LaY2W2N7 (Cmc21)
functional: r2SCAN
ΔHf: -1.31 eV/atom